First-principles data

DD-RSH-CAM predicts that Si-site Ca in alpha-Si₃N₄ (Wyckoff 6c, CN = 4 (N), d_avg = 1.74 Å) has a distance between Ca and its nearest neighbor N in the +4 charge state of 2.31 Å, an off-centre displacement of the Ca atom at charge +4 of 1.94 Å, a distance between Ca and its nearest neighbor N in the 0 charge state of 2.30 Å, an off-centre displacement of the Ca atom at charge 0 of 2.13 Å, a distance between Ca and its nearest neighbor N in the -1 charge state of 2.25 Å and an off-centre displacement of the Ca atom at charge -1 of 1.98 Å.